BaLi<sub>2</sub>As<sub>2</sub> (space group I4/mmm, tetragonal), point defect Mg<sub>Li</sub>, 1 of 18 replaced by TASK (remark: doubtful) → total magnetic moment per cell 1 μB
YK<sub>2</sub>SbS<sub>4</sub> (space group P2/m, monoclinic), point defect Y<sub>K</sub>[0] (site 1 of 2), periodic cell with 32 atoms by DFT-LDA (remark: doubtful: the moment doesn't fit the electron count, so bands are partly filled on this k-mesh) → total magnetic moment per cell 0.578 μB, largest atomic spin magnetic moment 0.131 μB
tetragonal VLaO<sub>4</sub>, point defect Ta<sub>La</sub>, 1 of 6 replaced by DFT (PBEsol) → total magnetic moment per cell 1.938 μB, largest atomic spin magnetic moment 0.572 μB
HInO<sub>2</sub> (space group P2<sub>1</sub>3, cubic), point defect Va<sub>H</sub>[0], periodic cell with 64 atoms by optB86b-vdW → total magnetic moment per cell 0.999 μB, largest atomic spin magnetic moment 0.452 μB
α-V<sub>2</sub>Zn<sub>3</sub>O<sub>8</sub>, point defect Br<sub>O</sub> (4-fold site), 1 of 16 replaced by DFT (PBEsol) → total magnetic moment per cell 1 μB, largest atomic spin magnetic moment 0.665 μB
WSrO<sub>4</sub> (space group C2/c, monoclinic), point defect Al<sub>W</sub>, 1 of 4 replaced by mBEEF → total magnetic moment per cell 3 μB, largest atomic spin magnetic moment 0.608 μB
In4GaAl2As7 (space group R3m), neutral As-on-In antisite (site 2 of 4), 42-atom cell by r2SCAN meta-GGA → total magnetic moment per cell 0.000 μB, largest atomic spin magnetic moment 0.000 μB
Ba4SiGe (space group R-3m), neutral Ba vacancy (next to 1 Ge and 3 Si), 24-atom cell by r²SCAN50 (remark: doubtful) → total magnetic moment per cell 2 μB
Pt<sub>2</sub>V<sub>2</sub>S<sub>3</sub>Se<sub>5</sub> (space group Cm, monoclinic), point defect Te<sub>S</sub> (site 2 of 3), 1 of 6 replaced by r²SCAN+rVV10 → total magnetic moment per cell 4 μB, largest atomic spin magnetic moment 1.357 μB
TlGaF6 (space group R-3), neutral Tl vacancy, 32-atom cell by MS-B86bl → total magnetic moment per cell 3 μB, largest atomic spin magnetic moment 0.379 μB
Ni2SiO4 (space group Fd-3m), Se substituting for O, 1 in 16 by DFT (PBEsol) (remark: doubtful: the moment doesn't fit the electron count, so bands are partly filled on this k-mesh) → total magnetic moment per cell 15.55 μB, largest atomic spin magnetic moment 1.573 μB
ilmenite NbLiO<sub>3</sub>, point defect Ni<sub>Li</sub>, 1 of 8 replaced by DFT (PBEsol) → total magnetic moment per cell 1 μB, largest atomic spin magnetic moment 1.061 μB
NbTe<sub>4</sub> (space group C2/c, monoclinic), point defect Co<sub>Nb</sub>, 1 of 6 replaced by DFT (PBEsol) (remark: doubtful: the moment doesn't fit the electron count, so bands are partly filled on this k-mesh) → total magnetic moment per cell 3.056 μB, largest atomic spin magnetic moment 1.760 μB
CrPO5, Si substituting for P in a sheet, 1 in 4 by HSE06 hybrid DFT → total magnetic moment per cell 3 μB
MgKCl<sub>3</sub> (space group P4/mbm, tetragonal), point defect Se<sub>Cl</sub> (4-fold site), 1 of 24 replaced by OFR2 → total magnetic moment per cell 1 μB, largest atomic spin magnetic moment 0.497 μB
Al<sub>2</sub>ZnO<sub>4</sub> spinel (space group Fd-3m, cubic), vanadium on the Al site, 1 of 8 replaced by r2SCAN meta-GGA → total magnetic moment per cell 2 μB, largest atomic spin magnetic moment 1.634 μB
GaIn<sub>7</sub>Te<sub>2</sub>Se<sub>6</sub> (space group P3m1, trigonal), point defect Ga<sub>Se</sub>[0] (site 6 of 6), periodic cell with 48 atoms by rVV10 (remark: doubtful: the moment doesn't fit the electron count, so bands are partly filled on this k-mesh) → total magnetic moment per cell 0.556 μB, largest atomic spin magnetic moment 0.095 μB
CsB<sub>3</sub>H<sub>8</sub> (space group Cmcm, orthorhombic), point defect Va<sub>Cs</sub>[0], periodic cell with 72 atoms by HLE17 → total magnetic moment per cell 1 μB, largest atomic spin magnetic moment 0.277 μB
24R-SiC (space group R3m, rhombohedral), point defect Li<sub>Si</sub> (site 4 of 8), 12.5% Li doping by DFT (PBEsol) (remark: doubtful) → total magnetic moment per cell 0.500 μB, largest atomic spin magnetic moment 0.256 μB
α-MoNiO<sub>4</sub>, point defect Ir<sub>Mo</sub> (site 2 of 2), 1 of 4 replaced by r²SCAN+rVV10 → total magnetic moment per cell 11 μB, largest atomic spin magnetic moment 1.710 μB
GaScY<sub>6</sub>N<sub>8</sub> (space group R-3m, rhombohedral), point defect Va<sub>Y</sub>[0] (site 3 of 3), periodic cell with 48 atoms by DFT (PBEsol) (remark: doubtful: the moment doesn't fit the electron count, so bands are partly filled on this k-mesh) → total magnetic moment per cell 1.702 μB, largest atomic spin magnetic moment 0.247 μB
CoHgC<sub>4</sub>N<sub>4</sub>Se<sub>4</sub> (space group I-4, tetragonal), point defect B<sub>C</sub>, 12.5% B doping by TASK → total magnetic moment per cell 6.995 μB, largest atomic spin magnetic moment 2.877 μB
Sn<sub>6</sub>SiO<sub>8</sub> (space group F-43m, cubic), point defect Mn<sub>Sn</sub>, 8.33% Mn doping by DFT (PBEsol) → total magnetic moment per cell 5 μB, largest atomic spin magnetic moment 3.936 μB
CaLiN (space group P4<sub>2</sub>/mmc, tetragonal), point defect Va<sub>Ca</sub>[0], periodic cell with 24 atoms by r2SCAN meta-GGA (remark: doubtful) → total magnetic moment per cell 2 μB